Calculated properties

| formula | symmetry | system | functional | remark | mean Fermi velocity [×10⁵ m/s] |
|---|---|---|---|---|---|
| anti-CdI2-type ditantalum carbide | - | r2SCAN structure | r²SCAN | - | 6.65 |
| Os2La | P63/mmc | r2SCAN structure | r2SCAN + spin-orbit coupling | - | 3.02 |
| Heusler InPd2Sc | Fm-3m | r2SCAN structure | HSE | the lattice has imaginary phonons at 295 K in one or more functionals | 8.49 |
| orthorhombic tungsten monophosphide | - | r2SCAN structure, axes b < a < c | HSE | - | 5.55 |
| dinickel boride | I4/mcm | r2SCAN structure | GGA-PBEsol | - | 3.88 |
| Ni5Ga3Sn2 | Cmcm | r2SCAN structure, axes a < c < b | LAK | - | 5.66 |
| RhMg2 | I4/mmm | r2SCAN structure | r²SCAN | - | 8.31 |
| SnCu3 | P63/mmc | r2SCAN structure | HSE | - | 12.8 |
| Al3Pd2La | P6/mmm | r2SCAN structure | r2SCAN + spin-orbit coupling | - | 7.41 |
| niobium tin carbide MAX phase | - | r2SCAN structure | GGA-PBEsol | - | 6.84 |
| Cu2KSe2 | I4/mmm | r2SCAN structure | r2SCAN + spin-orbit coupling | - | 3.36 |
| Bi2Te3-type indium sesquitelluride | - | r2SCAN structure | r2SCAN + spin-orbit coupling | without dispersion, so weakly bound layers or chains may lie too far apart | 5.04 |